Calculated properties

| Crystal | Symmetry | Method | Remark | Exothermicity of the reaction with ice [eV per molecule] |
|---|---|---|---|---|
| MgBe2V2O8 | #147 | DFT (r2SCAN) | the crystal is unstable | 0.09 |
| ZrO2 (zirconium dioxide) | #29 | DFT (r2SCAN) | - | 0.00 |
| AlVO4 (aluminium vanadate) | #2 | DFT (r2SCAN) | - | 0.10 |